DFT results

When Pd8As2Te [C2/m] is calculated with r²SCAN, the theoretical band gap is 0.00 eV. We ran HSE06 on Na-ordered gamma-NaCo2O4 and found that its theoretical band gap is 2.34 eV. We ran HSE06 on Sr2CuAtO6 [C2/m] and found that its theoretical band gap is 0.00 eV. We ran r2SCAN+rVV10 on HgCdSe2 [I-42d] and found that its theoretical band gap is 0.16 eV.